Computed values

Q: What does LAK on r2SCAN geometries give for c-Si (Fd-3m) at a substitutional Pb doping level of 3.9×10²⁰ cm⁻³ (atomic fraction 0.781%) (periodic charge-neutral doping, pristine r2SCAN lattice constants, SOC not included) (remark: the same calculation in HSE06 missed its lab check)?
A: The calculated Δ(EC − EV) on doping for the host-like band edges is -0.052 eV.

Task: estimate the HSE06 hybrid DFT result for a K-for-Ga substitution (K_{Ga}) in luzonite-type Ga0.75Al0.25As (chemically ordered alloy).
Answer: d_min(K–As), q = +1 2.95 Å, distance of the K atom from the lattice site, charge +1 1.05 Å, d_min(K–As), q = 0 2.87 Å, distance of the K atom from the lattice site, charge 0 0.85 Å, d_min(K–As), q = -1 2.85 Å and distance of the K atom from the lattice site, charge -1 0.92 Å

Task: estimate the r2SCAN meta-GGA result for a complex of a Mo-for-In substitution and a Ga-for-In substitution (Mo_{In}–Ga_{In}) in bixbyite indium sesquioxide (Ia-3, cubic) (charge +3, on the In site with 6 O at 2.13 to 2.23 Å, atom: O with 1 Mo at 1.81 Å and 2 In at 2.30 to 2.39 Å, 1.8 Å from the defect).
Answer: ground-state q_Bader(O) -1.07 e and Δq_Bader(O) relative to the pristine bulk 0.22 e

Q: What does B3LYP-D4/C-PCM with no outer waters give for aqueous [Ru(NH3)2(H2O)4]⁴⁺ (octahedral, triplet)?
A: The O–H bond length of the H with the most positive partial charge is 0.978 Å, the vibrational zero-point energy is 474.3 kJ mol⁻¹ and the coordination number of the Ru center is 6.

Q: What does PBEsol + Landauer transport give for the [1-10] asymmetric tilt boundary Σ3(441)/(225) in BCC Ta (remark: the same calculation in r2SCAN missed its lab check; may include another fault beside the boundary; a lower structure may exist; may depend on the cell's size)?
A: The specific resistance is 1.10 fΩ m², the mean electron reflectivity seen from the (441) grain is 65.9 %, the mean electron reflectivity seen from the (225) grain is 66.3 % and the ballistic Landauer conductance per unit area is 0.6003 ×10¹⁵ S/m².

Q: What does DFT (PBEsol) give for the Co monomer on a monolayer of Pt strained pseudomorphically to Ir(111) (remark: not checked against measurements; the added element's arrangement is assumed)?
A: The Ed (hopping, easiest direction) is 0.141 eV.

Task: estimate the r2SCAN meta-GGA result for a La-for-Ni substitution (La_{Ni}) in orthorhombic nickel monosilicide (Pnma, orthorhombic) (remark: not checked against measurements).
Answer: solution energy of La relative to bulk La and bulk Ni 4.91 eV

Q: What does r2SCAN meta-GGA give for the (0 1 0) surface plane of orthorhombic iridium monosilicide (Pnma, orthorhombic) (MnP-type structure, axes b < a < c, 16.3 Å slab, relaxed in the 1×1 cell, cut between atomic planes 1.63 Å apart, with Ir and Si outermost on both sides, for the outermost Si atom) (remark: r2SCAN probably overstates the clean faces' magnetism)?
A: The z − z_bulk (z along the outward surface normal) is -0.10 Å, the in-plane displacement from the bulk position is 0.14 Å, the q_Bader is 1.18 e and the shortest silicon-iridium distance is 2.31 Å.

Task: estimate the harmonic transition-state theory on RPBE//rev-vdW-DF2 result for the reaction TiCpCl3* → TiCl3* + (Cp)* on Al-terminated γ-TiAl(110) precovered with 7.3 CH3 per nm² (1.37 nm² cell) (remark: the saddle has no imaginary mode on a rigid slab; the surface itself rearranges; may include the slab's own magnetism; the program warned about an electronic state; counts from the reactant's rearranged layer; a lower path may have been missed; DFT didn't follow the whole path; may be too fast, as any rise to the separated fragments isn't counted).
Answer: log10 of the unblocked reaction probability per gas-surface encounter at 300 °C (no blocking by the layer) -24.5

Task: estimate the r2SCAN-D4/SMD//B3LYP-D4 result for the cleavage by aqueous HCl of the Ti–N bond in a Ti(OH)3-NHTi(OH)3 cluster modeling the oxidized surface of titanium nitride (pathway with the new ligand coordinating to the metal first, 3 additional explicit waters, preformed etchant complex at 1 mol/L) (remark: this method missed its lab check; the change with temperature is unreliable; rough, as its top isn't a saddle; the metal has fewer neighbors than in many solids, so may react far more easily than its film; the metal may hold too few waters; ωB97M-V's barriers on metals are below measured ones; forms with a further bridge, which can be much lower, were left out).
Answer: per-bond log10 TST rate (rate in s⁻¹) for 1 M preassociated etchant at T = 80 °C 9.6

Task: estimate the HISS result for H-decorated B_Si near the interface of SiO2 on Si(001), interface model 3 (7.7 Å deep in Si, measured from interface 1) (remark: one site in one model; not checked against measurements).
Answer: energy required to remove the H atom to a free neutral atom at fixed defect charge -1 0.99 eV, energy gained on binding a free hydrogen atom when the Fermi level lies at the valence band maximum of silicon 2.58 eV, binding energy Eb with respect to a free H atom (EF at Si mid-gap, Eb > 0 if bound) 1.88 eV and BE relative to gas-phase atomic H (EC − EF = 0 in Si, positive = favorable binding) 1.18 eV

Q: What does HSE06 hybrid DFT give for a complex of interstitial H and an Al-for-Si substitution (H_{i}–Al_{Si}) in β-trisilicon tetranitride (spin state with total moment 0 μB for defect charge 0 and 1 μB for defect charge -1, metastable form of the defect at charge -1) (remark: one charge is never the lowest (negative U); such values missed their lab check)?
A: The ΔE_rel at q = 0, initial geometry q = -1 is 1.81 eV, the Huang-Rhys parameter for charge state 0, from the relaxed geometry of charge state -1 is 29, the effective mode energy in charge state 0, one-dimensional 0/-1 configuration coordinate is 58 meV, the effective mode energy in charge state -1, one-dimensional 0/-1 configuration coordinate is 50 meV and the emission bandwidth at 0 K for hole capture by a center of charge -1 is 0.86 eV.

Q: What does r2SCAN meta-GGA give for layered hexagonal (held flat) GaN with Dy on 4.17% of the cation sites (stress-free, one quasi-random Ga46Dy2N48 cell) (remark: the same calculation in HSE06 missed its lab check; 4f levels left out)?
A: The calculated bandgap energy (counting any defect levels) is 1.78 eV.

Task: estimate the PW6B95-D3(BJ)//ωB97X-D3(BJ) result for the gas-phase protolysis AlF3 + CH3C(O)OH → Al(CH3C(O)O)F2 + HF (remark: the same calculation in ωB97M-V missed its lab check on activation energies; the saddle lies below the separated products).
Answer: activation enthalpy at 298 K relative to the separated reactants on the singlet surface -58.2 kJ mol⁻¹

Task: estimate the ωB97X-D3(BJ) result for the transition state for the gas-phase protolysis reaction Sn(CH3)Cl3 + HCl → SnCl4 + CH4 (S = 0 pathway).
Answer: forming H–C bond length 1.37 Å and Mayer bond order of the incipient H···C bond 0.39

Q: What does r2SCAN+rVV10 give for a free-standing (010) film of 2 cation layers cut from polar orthorhombic (Pca21) Hf0.5Zr0.5O2 (polar axis c, Hf and Zr in alternate planes, in-plane lattice relaxed, with areas as cut, bare) (remark: not checked against measurements; the film left that phase as it relaxed, and what it became depends on the search)?
A: The surface excess energy per unit area relative to the parent crystal, averaged over both sides is 1.019 J/m2 and the energy measured from that of the bulk P21/c monoclinic structure is 883.2 meV per cation.

Q: What does r2SCAN molecular dynamics give for the recoil ejection of F from the surface of AlN(10-10), with one F on each top Al and one H on each top N (kick along the outward normal to the F atom, which has 1 F-Al bond to the surface and is outermost, 0.93 nm² cell at 0 K) (remark: not checked against measurements; from the kinematics of one elastic head-on hit from behind, so not a sputtering threshold)?
A: The He ion energy required to give the threshold recoil in a head-on elastic collision is 13.6 eV, the Ne ion energy required to give the threshold recoil in a head-on elastic collision is 7.85 eV, the Ar ion energy required to give the threshold recoil in a head-on elastic collision is 8.97 eV, the Kr ion energy required to give the threshold recoil in a head-on elastic collision is 13.0 eV, the Xe ion energy required to give the threshold recoil in a head-on elastic collision is 17.8 eV and the threshold electron energy for knock-on ejection is 63.9 keV.

Q: What does optB88-vdW//rev-vdW-DF2 give for AlCl2I* on Al-terminated NiAl(100) (remark: the same calculation in rev-vdW-DF2 missed its lab check; some starts fell apart, so it may be short-lived)?
A: The ΔE_ads (negative for stable adsorption) is -2.97 eV and the formation energy relative to Al(s), HCl(g), HI(g) and H2(g) is -6.13 eV.

Task: estimate the ωB97M-V/SMD//B3LYP-D4 result for Ge-Si bond breaking by H2O in the water-solvated GeH2(SiH3)-SiH3 cluster model of SiGe (adduct-free direct route in pure H₂O, 6 explicit waters in addition to the reactants) (remark: this method missed its lab check; the change with temperature is unreliable; rough, as its top isn't a saddle; ωB97M-V's barriers for Ge and SiGe are far above those from measured etch rates).
Answer: ΔG‡ at 80 °C (maximum rise in G from the reactants or any prior minimum) 200.8 kJ mol⁻¹, per-bond log10 TST rate (rate in s⁻¹) in water alone at T = 80 °C -16.8, ΔG‡ at 160 °C (maximum rise in G from the reactants or any prior minimum) 214.9 kJ mol⁻¹ and per-bond log10 TST rate (rate in s⁻¹) in water alone at T = 160 °C -13.0

Task: estimate the HSE06 hybrid DFT result for a complex of interstitial Co and substitutional In (Co_{i}–In_{Si}) in elemental silicon (charge 0, spin 1, about C3v symmetry, nucleus: Si with 4 Si at 2.34 to 2.37 Å, 4.53 Å from the atom with the most spin, mean of 6 alike).
Answer: net unpaired spin inside the atomic Voronoi polyhedron 0.007 electrons, integrated s spin density inside the atomic PAW sphere 0.001 electrons and atomic p spin population ρp (PAW sphere) 0.002 electrons

Q: What does ωB97X-D3(BJ) give for the transition state of the gas-phase silylation NiCl2 + SiHCl3 → Ni(SiCl3)Cl + HCl (triplet path)?
A: The forming H–Cl bond length is 1.49 Å and the Mayer bond order of the incipient H···Cl bond is 0.51.

Task: estimate the r2SCAN+rVV10 result for the reaction SnH3* → SnH2* + H* (decomposition of an adsorbed fragment; the group's H moves to a surface Ge atom that is bonded to its site, and its Sn atom bonds to a surface Ge atom that is bonded to its site) at neighbouring atoms of two dimers in one row (Ge-SnH3 and Ge-H) on otherwise bare Ge(001)-(2×1) (2.56 nm² simulation cell) (remark: this method missed its lab check on barriers; a state with two lone dangling bonds may have a lower, spin-polarized form).
Answer: Ea 0.26 eV and reverse barrier 0.47 eV

Q: What does r2SCAN meta-GGA give for an O atom (bonded to 2 In and 1 Ga; 2.69 Å from the defect) at interstitial H (charge -1; as a hydroxyl; nearest metals Ga at 2.5 Å, In at 2.7 Å, Ga at 3.1 Å, In at 3.2 Å and Ga at 3.2 Å) in amorphous oxide of In and Ga in the atomic ratio 1:2 (remark: not checked against measurements; a learned potential made the glass; the structure isn't a minimum in HSE06; metals trap two of the electrons, and in HSE06 such forms are almost never as stable as charge +1; includes a lasting rearrangement of the glass; without the cell's charged background, about 0.2 eV higher per unit of positive charge; with the core hole its sign may differ)?
A: The initial-state contribution to the O 1s binding energy shift from the average over O atoms in the defect-free film is -0.43 eV and the O 1s binding energy shift in the initial-state approximation, relative to the same atom without the defect is 0.18 eV.

Task: estimate the r2SCAN+rVV10 result for a reconstructed hydroxylated tetragonal SrTiO3(001), SrO-terminated, with OH bridging two Sr and lattice OH, after adsorbing 5.0 HF per nm² (in-plane supercell area: 1.21 nm2) (remark: a rebuilt layer, which a real surface needn't reach; from a provisional projection).
Answer: mean ICOHP per F–Sr bond, added F with 2 Sr neighbours -0.79 eV and mean BO(F–Sr) by ICOBI, added F bonded to 2 Sr 0.08

Q: What does LAK on r2SCAN geometries give for an In atom (bonded to 6 O; 3.61 Å from the defect) at interstitial H (charge -1; as a hydroxyl; nearest metals Ga at 2.3 Å, In at 2.4 Å, Ga at 2.6 Å, In at 2.6 Å and In at 3.4 Å) in amorphous oxide of In and Ga in the atomic ratio 3:1 (remark: such values missed their lab check, which had only other elements; a learned potential made the glass; it may ionize in a larger cell; metals trap two of the electrons, and in HSE06 such forms are almost never as stable as charge +1; the sign means little, as η is near 1)?
A: The ¹¹⁵In C_Q is 187 MHz.

Q: What does HSE06 on r2SCAN geometries give for an In atom (bonded to 6 O; 3.51 Å from the defect) at an O vacancy holding one H (charge -1; as H on metal; the missing O was bonded to 3 In; nearest metals In at 2.0 Å, In at 2.1 Å, In at 2.3 Å, In at 3.1 Å and In at 3.3 Å) in amorphous phase of In-Ga-Zn-O with 4:1:1 cation stoichiometry (remark: such values missed their lab check, which had only other elements; a learned potential made the glass; metals trap two of the electrons, and in HSE06 such forms are almost never as stable as charge +1; includes a lasting rearrangement of the glass)?
A: The ¹¹⁵In C_Q is -203 MHz.

Q: What does PBEsol + Landauer transport give for Mn at the [1-10] Σ19 (331) symmetric tilt GB in fcc Cu (substitutional at Cu site, 3.59 solute atoms/nm²) (remark: the same calculation in r2SCAN missed its lab check on pure metals' clean boundaries; what a magnetic solute adds depends strongly on the functional; may not be converged)?
A: The ΔRA relative to the clean boundary is 0.13 fΩ m², the specific resistance is 0.382 fΩ m², the average electron reflection coefficient is 30.7 % and the ballistic Landauer conductance per unit area is 0.8024 ×10¹⁵ S/m².

Task: estimate the transition-state theory with Eckart tunneling on PBE0-D3(BJ)//ωB97X-D3(BJ) result for Al(CH3)2(NH2) + NH3 → Al(CH3)(NH2)2 + CH4 (gas-phase protonolysis) (remark: the same calculation in ωB97M-V missed its lab check on rates).
Answer: log₁₀ of the rate coefficient in cm³ molecule⁻¹ s⁻¹ at 100 °C in the high-pressure limit -16.4, log₁₀ of the rate coefficient in cm³ molecule⁻¹ s⁻¹ at 200 °C in the high-pressure limit -15.7, log₁₀ of the rate coefficient in cm³ molecule⁻¹ s⁻¹ at 300 °C in the high-pressure limit -15.2 and log₁₀ of the rate coefficient in cm³ molecule⁻¹ s⁻¹ at 400 °C in the high-pressure limit -14.7

Task: estimate the PBEsol on rescaled r2SCAN geometries result for a free-standing 0.86 nm thick (010) film of PdSi (Pnma) (5 atomic layers) (remark: not checked against measurements).
Answer: energy per atom relative to the bulk crystal at 0 K 0.340 eV atom⁻¹ and effective surface energy γ_eff at 0 K (excess energy per nominal area) 1.61 J/m2

Q: What does RPBE on rescaled PBEsol geometries give for a large monolayer island on the (110) surface of MoSi2 (C11b structure, unreconstructed, Wulff shape at 0 K from the step along [1-10], the step along [1-11], the step along [3-31] and the step along [001]) (remark: the same calculation in r2SCAN+rVV10 missed its lab check; not converged with the slab's thickness or the k-mesh)?
A: The island width ratio w_max/w_min is 2.48, the island perimeter fraction of [1-10]-oriented steps is 62 %, the island perimeter fraction of [1-11]-oriented steps is 38 %, the island perimeter fraction of [3-31]-oriented steps is 0.0 % and the island perimeter fraction of [001]-oriented steps is 0.0 %.

Task: estimate the RPBE//rev-vdW-DF2 result for the reaction CHCCHCHCC* + O* → CCCHCHCC* + OH* on the Rh(100) surface (remark: not checked against measurements).
Answer: reaction energy relative to isolated adsorbed species, without coadsorbate interactions 0.00 eV

Task: estimate the r2SCAN+rVV10 on rescaled r2SCAN geometries result for migration of the He interstitial in cubic cobalt monoaluminide (Pm-3m, cubic) (remark: not checked against measurements; run without spin, though r2SCAN would give the crystal moments; the barrier differs much at the rougher settings that chose the path).
Answer: Em (3D diffusion, without ZPE) 0.29 eV and 3D diffusion barrier with r2SCAN zero-point correction 0.28 eV